DFT results

1. clean Pt(111), surface Pt atom (bonded to H and 9 Pt, and to Si of the adsorbate; 0.2 Å above the adsorbate-free surface's top heavy atom) beside reacted SiHMe3 (split into C3H9Si (on Pt) and H (on Pt)), adsorbed at an areal density of 0.94/nm²: r²SCAN on r²SCAN+rVV10 geometries (remark: other products may be lower) Bader charge on Pt in the ground state -0.47 e, Bader charge on core-ionised Pt, counting the hole's positive charge -0.34 e